First-principles data

Task: estimate the rev-vdW-DF2 result for subsurface interstitial S under the Pd(100) surface (1.6 S atoms/nm², most stable site 2.15 to 4.3 Å deep).
Answer: lowest of three vibrational eigenfrequencies with only the S atom free to move 377 cm-1, intermediate frequency among the three frozen-host vibrational modes of the sulfur atom 397 cm-1 and highest of the three S normal-mode frequencies in a rigid host 398 cm-1